Calculations on MgCdZn3SSe4 (space group Cm, #8) with LDA (remark: doubtful: it includes the strain energy of another functional's geometry) yield a mixing enthalpy with respect to Cm Mg2Zn3SSe4 and Cm Cd2Zn3SSe4 of 5.734 meV/atom.